{"formula": "NaAgBi", "sg": "P-6m2", "xc": "DFT (r2SCAN)", "incompressibility [GPa]": 40}
{"formula": "PrCrThN3", "sg": "Imm2", "xc": "r2SCAN+rVV10", "incompressibility [GPa]": 185}
{"formula": "LaMn2Si2", "sg": "I4/mmm", "xc": "DFT (r2SCAN)", "incompressibility [GPa]": 87}
{"formula": "Ta4W3", "sg": "I4/mmm", "xc": "DFT (r2SCAN)", "incompressibility [GPa]": 243}
{"formula": "TiCuAl", "sg": "Amm2", "xc": "DFT (r2SCAN)", "incompressibility [GPa]": 133}
{"formula": "Gd2W2O9", "sg": "P21/c", "xc": "DFT (r2SCAN)", "incompressibility [GPa]": 132}
{"formula": "NaMg4(AsO4)3", "sg": "I-42d", "xc": "r2SCAN+rVV10", "incompressibility [GPa]": 125}
{"formula": "Ba2HfS4", "sg": "I4/mmm", "xc": "r2SCAN+rVV10", "incompressibility [GPa]": 64}
{"formula": "CdAl4As4Se", "sg": "R3m", "xc": "r2SCAN+rVV10", "incompressibility [GPa]": 72}
{"formula": "Ca2VO3", "sg": "P-3m1", "xc": "r2SCAN+U+rVV10", "incompressibility [GPa]": 141}
{"formula": "orthorhombic copper germanium selenide", "xc": "r2SCAN+rVV10", "incompressibility [GPa]": 71}
{"formula": "Sc5As2Se", "sg": "Pnma", "xc": "DFT (r2SCAN)", "incompressibility [GPa]": 91}
{"formula": "InGa3As4", "sg": "P-43m", "xc": "r2SCAN+rVV10", "incompressibility [GPa]": 70}
{"formula": "ordered Mg0.5Cd0.5O", "sg": "I-42d", "xc": "DFT (r2SCAN)", "incompressibility [GPa]": 115}
{"formula": "MgP2", "sg": "P41212", "xc": "DFT (r2SCAN)", "incompressibility [GPa]": 58}
{"formula": "half-Heusler NbRuSb", "sg": "F-43m", "xc": "r2SCAN+rVV10", "incompressibility [GPa]": 187}